Relaxed structures from a DFT study of these cases:
- Ir in place of one Rh atom in the top plane of the stepped Rh(211) surface
- Ir in place of one Rh atom 0.7 Å below the stepped Rh(211) surface
- Ir in place of one Rh atom 2.2 Å below the stepped Rh(211) surface
- Ir in place of one Rh atom 4.5 Å below the stepped Rh(211) surface

They can include metastable forms, forms that only their symmetry keeps from distorting, and reference structures, such as a clean host or a free molecule. Many lattices were held, and may come from another functional. Learned potentials proposed many of the starting structures, and made any amorphous part.

A slab (1 Ir and 55 Rh atoms), relaxed in rev-vdW-DF2 with the first 16 atoms held:
56
Lattice="8.5123 0 0 -1.7025 8.3403 0 0 0 23.6" pbc="T T F"
Rh 4.256 1.738 5.5
Rh 5.959 3.823 5.5
Rh -0.851 5.908 5.5
Rh 0.851 7.993 5.5
Rh 6.81 1.39 6.277
Rh 0 3.475 6.277
Rh 1.702 5.56 6.277
Rh 3.405 7.645 6.277
Rh 0.851 1.042 7.054
Rh 2.554 3.128 7.054
Rh 4.256 5.213 7.054
Rh 5.959 7.298 7.054
Rh 3.405 0.695 7.831
Rh 5.107 2.78 7.831
Rh 6.81 4.865 7.831
Rh 0 6.95 7.831
Rh 5.976 0.332 8.579
Rh 7.68 2.419 8.579
Rh 0.87 4.503 8.579
Rh 2.572 6.587 8.579
Rh 1.713 2.076 9.38
Rh 3.416 4.161 9.381
Rh 5.118 6.247 9.38
Rh -1.691 8.331 9.379
Rh 4.265 1.729 10.141
Rh 5.969 3.816 10.141
Rh -0.841 5.9 10.141
Rh 0.86 7.984 10.141
Rh 6.814 1.386 10.902
Rh 0.005 3.472 10.909
Rh 1.709 5.555 10.904
Rh 3.409 7.641 10.909
Rh 0.852 1.039 11.702
Rh 2.552 3.125 11.701
Rh 4.258 5.215 11.701
Rh 5.962 7.298 11.702
Rh 5.095 2.79 12.443
Rh 3.393 0.699 12.452
Rh 6.803 4.876 12.452
Rh -0.008 6.957 12.454
Rh 5.966 0.333 13.21
Rh 7.677 2.428 13.21
Rh 0.867 4.508 13.227
Rh 2.566 6.589 13.227
Rh 1.718 2.075 14.066
Rh 3.414 4.163 14.062
Rh 5.121 6.242 14.066
Rh -1.697 8.336 14.105
Rh 4.261 1.74 14.743
Rh 5.957 3.817 14.743
Rh -0.844 5.898 14.743
Rh 0.862 7.987 14.743
Ir 6.765 1.426 15.423
Rh -0.047 3.467 15.468
Rh 1.676 5.581 15.463
Rh 3.403 7.692 15.468

A slab (1 Ir and 55 Rh atoms), relaxed in rev-vdW-DF2 with the first 16 atoms held:
56
Lattice="8.5123 0 0 -1.7025 8.3403 0 0 0 23.6" pbc="T T F"
Rh 4.256 1.738 5.5
Rh 5.959 3.823 5.5
Rh -0.851 5.908 5.5
Rh 0.851 7.993 5.5
Rh 6.81 1.39 6.277
Rh 0 3.475 6.277
Rh 1.702 5.56 6.277
Rh 3.405 7.645 6.277
Rh 0.851 1.042 7.054
Rh 2.554 3.128 7.054
Rh 4.256 5.213 7.054
Rh 5.959 7.298 7.054
Rh 3.405 0.695 7.831
Rh 5.107 2.78 7.831
Rh 6.81 4.865 7.831
Rh 0 6.95 7.831
Rh 5.977 0.332 8.578
Rh 7.679 2.418 8.58
Rh 0.87 4.502 8.579
Rh 2.572 6.588 8.58
Rh 1.712 2.077 9.379
Rh 3.415 4.162 9.379
Rh 5.118 6.247 9.379
Rh -1.692 8.332 9.379
Rh 4.265 1.731 10.137
Rh 5.968 3.817 10.139
Rh -0.841 5.899 10.138
Rh 0.859 7.985 10.139
Rh 6.815 1.387 10.906
Rh 0.003 3.472 10.907
Rh 1.706 5.558 10.907
Rh 3.409 7.641 10.906
Rh 0.85 1.043 11.701
Rh 2.551 3.13 11.697
Rh 4.255 5.214 11.701
Rh 5.959 7.297 11.701
Rh 3.392 0.701 12.442
Rh 5.099 2.791 12.442
Rh 6.802 4.872 12.449
Rh -0.009 6.956 12.449
Rh 5.977 0.333 13.219
Rh 7.678 2.423 13.22
Rh 0.866 4.505 13.221
Rh 2.566 6.589 13.22
Rh 1.723 2.078 14.083
Rh 3.416 4.152 14.083
Rh 5.119 6.244 14.062
Rh -1.689 8.331 14.062
Ir 4.27 1.726 14.704
Rh 5.951 3.817 14.743
Rh -0.849 5.906 14.735
Rh 0.856 8.001 14.743
Rh 6.767 1.426 15.459
Rh -0.039 3.506 15.453
Rh 1.665 5.592 15.453
Rh 3.361 7.68 15.459

A slab (1 Ir and 55 Rh atoms), relaxed in rev-vdW-DF2 with the first 16 atoms held:
56
Lattice="8.5123 0 0 -1.7025 8.3403 0 0 0 23.6" pbc="T T F"
Rh 4.256 1.738 5.5
Rh 5.959 3.823 5.5
Rh -0.851 5.908 5.5
Rh 0.851 7.993 5.5
Rh 6.81 1.39 6.277
Rh 0 3.475 6.277
Rh 1.702 5.56 6.277
Rh 3.405 7.645 6.277
Rh 0.851 1.042 7.054
Rh 2.554 3.128 7.054
Rh 4.256 5.213 7.054
Rh 5.959 7.298 7.054
Rh 3.405 0.695 7.831
Rh 5.107 2.78 7.831
Rh 6.81 4.865 7.831
Rh 0 6.95 7.831
Rh 5.977 0.333 8.58
Rh 7.68 2.417 8.577
Rh 0.871 4.502 8.58
Rh 2.573 6.587 8.577
Rh 1.712 2.076 9.378
Rh 3.416 4.162 9.378
Rh 5.118 6.246 9.379
Rh -1.691 8.332 9.379
Rh 4.263 1.732 10.137
Rh 5.968 3.815 10.14
Rh -0.841 5.9 10.14
Rh 0.861 7.985 10.14
Rh 6.811 1.385 10.909
Rh 0.004 3.471 10.907
Rh 1.707 5.557 10.907
Rh 3.41 7.646 10.909
Rh 0.855 1.044 11.697
Rh 2.553 3.129 11.698
Rh 4.256 5.209 11.697
Rh 5.955 7.3 11.702
Rh 3.399 0.702 12.45
Rh 5.1 2.784 12.45
Rh 6.802 4.871 12.449
Rh -0.007 6.957 12.449
Ir 5.972 0.336 13.237
Rh 7.674 2.416 13.219
Rh 0.864 4.507 13.218
Rh 2.572 6.593 13.219
Rh 1.712 2.074 14.059
Rh 3.417 4.163 14.059
Rh 5.122 6.245 14.058
Rh -1.69 8.328 14.058
Rh 4.254 1.739 14.742
Rh 5.962 3.821 14.741
Rh -0.846 5.904 14.735
Rh 0.854 7.99 14.741
Rh 6.772 1.422 15.464
Rh -0.032 3.507 15.452
Rh 1.665 5.586 15.452
Rh 3.367 7.676 15.464

A slab (1 Ir and 55 Rh atoms), relaxed in rev-vdW-DF2 with the first 16 atoms held:
56
Lattice="8.5123 0 0 -1.7025 8.3403 0 0 0 23.6" pbc="T T F"
Rh 4.256 1.738 5.5
Rh 5.959 3.823 5.5
Rh -0.851 5.908 5.5
Rh 0.851 7.993 5.5
Rh 6.81 1.39 6.277
Rh 0 3.475 6.277
Rh 1.702 5.56 6.277
Rh 3.405 7.645 6.277
Rh 0.851 1.042 7.054
Rh 2.554 3.128 7.054
Rh 4.256 5.213 7.054
Rh 5.959 7.298 7.054
Rh 3.405 0.695 7.831
Rh 5.107 2.78 7.831
Rh 6.81 4.865 7.831
Rh 0 6.95 7.831
Rh 5.977 0.334 8.582
Rh 7.678 2.418 8.582
Rh 0.87 4.503 8.579
Rh 2.572 6.588 8.579
Rh 1.716 2.078 9.376
Rh 3.414 4.163 9.38
Rh 5.117 6.244 9.376
Rh -1.693 8.332 9.381
Rh 4.266 1.73 10.143
Rh 5.968 3.814 10.143
Rh -0.842 5.9 10.142
Rh 0.861 7.985 10.142
Ir 6.814 1.387 10.909
Rh 0.002 3.469 10.908
Rh 1.706 5.557 10.908
Rh 3.412 7.644 10.908
Rh 0.85 1.041 11.7
Rh 2.554 3.128 11.701
Rh 4.255 5.213 11.701
Rh 5.959 7.299 11.7
Rh 5.101 2.786 12.45
Rh 3.394 0.701 12.454
Rh 6.802 4.875 12.454
Rh -0.008 6.957 12.451
Rh 5.975 0.335 13.222
Rh 7.676 2.419 13.222
Rh 0.865 4.506 13.222
Rh 2.568 6.592 13.222
Rh 1.714 2.077 14.065
Rh 3.417 4.16 14.069
Rh 5.118 6.245 14.065
Rh -1.689 8.33 14.072
Rh 4.259 1.735 14.738
Rh 5.962 3.82 14.738
Rh -0.849 5.906 14.739
Rh 0.853 7.991 14.739
Rh 6.776 1.418 15.458
Rh -0.033 3.505 15.459
Rh 1.666 5.59 15.454
Rh 3.369 7.671 15.459
